First-principles data

## PbSnMgTe3 [C2/m], C2 order with 57% unlike pairs
M11 results
remark: doubtful: a label or description may not fit the structure that was computed
computed band gap: 4.82 eV

## monoclinic In$_{8}$Ge$_{3}$ [C2/m]
optB88-vdW results
computed band gap: 0.00 eV

## cubic Ta$_{2}$MoMn [Fm-3m]
DFT-r2SCAN results
formation energy: -0.09 eV per atom

## trigonal Zr$_{6}$Ge$_{2}$N [P-31m]
HISS results
density of states within about 0.2 eV of the Fermi level: 0.537 states/eV per atom

## tetragonal Li$_{2}$MnSiSe$_{4}$ [I-4]
DFT-PBEsol results
hole mass (harmonic mean over directions): 1.402 m_e
largest spin moment on one atom: 4.048 μB

## orthorhombic MoRuCoAl [Pmmm]
HSEsol results
lowest optical phonon at the zone centre (negative if imaginary): 137.5 cm⁻¹

## orthorhombic Ti$_{3}$TaMn$_{4}$ [Fmmm]
DFT-PBEsol results
longitudinal speed of sound in a polycrystal: 6.218 km/s
transverse speed of sound in a polycrystal: 3.237 km/s
elastic Debye temperature: 458.5 K

## tetragonal Pb$_{3}$Cd$_{2}$S$_{5}$ [I4/mmm]
DFT-PBEsol results
electron effective mass: 0.24 electron masses

## ordered CuIn0.25Ga0.25Al0.5S2 [Amm2], under uniaxial strain of +2% in the [100] direction, other dimensions fixed
DFT-PBEsol results
hole mass (harmonic mean over directions): 0.401 m_e
energy relative to the unstrained cell: 3.064 meV/atom
uniaxial stress, positive in tension: 2.766 GPa

## PbCoF4 [C2/m]
DFT-PBEsol results
lowest optical phonon at the zone centre (negative if imaginary): 64.72 cm⁻¹

## hcp Ni [P6$_{3}$/mmc]
SevenNet-0 (machine-learned potential) results
bulk modulus: 216 GPa
lab value: Ni (fcc, Fm-3m): bulk modulus = 188 GPa (0 K)

## orthorhombic VSe [Cmcm], -1.5% strain applied along the [010] axis
DFT-PBEsol results
magnetic moment: 0.00 μB per atom